bare WC(0001), ending in W, ordered monolayer of the thiol C10H5F17S (R-SH → RS* + ½ H2, R = 1H,1H,2H,2H-perfluorodecyl), 2.28 molecules/nm², 1 per cell by optB88-vdW on rev-vdW-DF2 geometries (remark: not checked against measurements) -> reaction energy per molecule (from the uncoated surface and the gas, negative if favourable) -3.61 eV
ordered AlSb0.125As0.875 (space group F-43m, No. 216), copper-for-aluminum substitution, ordered-alloy host, Wyckoff position 16e, coordinated by 3 As and 1 Sb (mean bond length 2.49 Å) by HSE06 (remark: this charge state isn't settled) -> distance from the Cu atom to its nearest neighbour, As (charge -2) 2.38 Å, displacement of the Cu atom from the lattice site (charge -2) 0.12 Å
interstitial-type H defect near the boundary of non-crystalline HfO2 on non-crystalline SiO2, within amorphous HfO2, 4.0 Å off interface 1, attached to 1 O in charge state q = +2, to 3 Hf in charge state q = -1, electron chemical potential at the VBM of a-HfO2, H2 molecules as reference by r2SCAN (remark: one site in one model; the H stays a proton, with its electrons on the stack's own atoms; not checked against measurements) -> formation energy (charge 0) 2.46 eV
monoclinic ZrO2 (space group P21/c), Ga on Zr's site next to Sr on Zr's site, charge -3, atom: Sr with 7 O at 2.30 to 2.54 Å, part of the defect by HSE06 ΔSCF on r²SCAN geometries (remark: such values missed their lab check, which had only other elements) -> core-level Sr 3d binding-energy shift (relative to Sr on Zr's site at charge -2) 0.15 eV
alpha-Al2O3 (space group R-3c), Ga on Al's site next to interstitial Cu, charge +2, spin 1/2, about C1 symmetry, nucleus: O with 1 Cu at 1.90 Å, 3 Al at 1.90 to 2.09 Å and 1 Ga at 2.17 Å, 1.9 Å from the atom with the most spin by HSE06 -> principal ¹⁷O hyperfine value (smallest in size) -21.2 MHz, principal ¹⁷O hyperfine value (middle in size) -21.3 MHz, principal ¹⁷O hyperfine value (largest in size) -72.8 MHz, core-polarization part of the isotropic ¹⁷O hyperfine coupling 13.3 MHz
indium phosphide, defect pair of a phosphorus-on-indium antisite and an indium monovacancy, 0 charge state, S = 1/2, symmetry close to Cs by PBEsol on HSE06 geometries (remark: a lower, rearranged state exists) -> net spin on all the In atoms 0.07 electrons, net spin on all the P atoms 0.93 electrons
diffusion of Zr along the Σ9 (221)[1-10] symmetric tilt grain boundary of fcc Cu by RPBE (remark: the same calculation in r2SCAN missed its lab check) -> activation energy including any defect formation (along [1-10]) 0.83 eV
interstitial O near the interface of Al2O3 on cation-terminated In0.5Ga0.5As(001), 5.8 Å into the amorphous Al2O3 from interface 1, the upper cation-terminated (001) face of In0.5Ga0.5As against Al2O3, bonded to 2 Al + 1 O at charge 0, bonded to 3 Al at charge -2 by HISS (remark: one site in one model; one charge is only metastable; includes a wider rearrangement of the stack; not converged with the cell's size; the same calculation in HSE06 missed its lab check) -> transition level above valence band of In0.5Ga0.5As (0/-2) -0.75 eV